Within r2SCAN meta-GGA, Ti5Ge (110) (space group Cmmm, No. 65) (outermost layer a half-occupied layer of Ge, subsurface Ti) is found to have a work function of 3.94 eV.

Al4AuCaGe2 (space group R-3m, No. 166) was studied in r2SCAN meta-GGA, where its nearest neighbours (Al–Ge) equals 2.56 Å, its nearest neighbours (Au–Al) equals 2.58 Å and its nearest neighbours (Ca–Ge) equals 3.05 Å.

Fe at infinite dilution in PdNi7Si8 (space group P-1, No. 2) was studied in r2SCAN meta-GGA (remark: it replaces Pd; with a chemical potential of -0.99 eV for the replaced atom), where its heat of solution from its element equals -0.60 eV.

Mg on In's site in SrIn2O4 (space group Pnma) (site 4c at 0.07 0.25 0.39) was studied in r²SCAN with HSE06 band edges, where its transition level above valence band (0/-1) equals 1.07 eV and its transition level below conduction band (0/-1) equals 2.39 eV.

A P–H defect pair (P_C–H_i) in diamond (carbon) was studied in r2SCAN meta-GGA (remark: P_C–H_i(+2) is lower with its parts further apart), where its binding energy (positive if they attract) (P_C(+1) + H_i(+1) → P_C–H_i(+2)) equals -1.18 eV.

Within r2SCAN meta-GGA, the (311) surface of AlTa7N8 (space group Fm-3m) (ending in 2 Ta (out of AlTa3) over N (out of 3 N) and N) is found to have a work function of 3.88 eV.

Cu vacancy diffusion in 2H-CuYO2 (ion charge: 1, path: the easiest that leads in all three directions) was studied in r²SCAN on a learned potential's paths, where its migration barrier in all three directions equals 5.97 eV.

Within r²SCAN with HSE06 band edges, a native O interstitial in γ-yttrium disilicate (in the growth that favours it most) is found to have a formation energy with Fermi level at valence band top (charge +2) of 0.52 eV, a formation energy with Fermi level at valence band top (charge +1) of 1.32 eV, a formation energy with Fermi level at valence band top (charge 0) of 2.25 eV, a formation energy with Fermi level at valence band top (charge -1) of 5.21 eV and a formation energy with Fermi level at valence band top (charge -2) of 7.94 eV.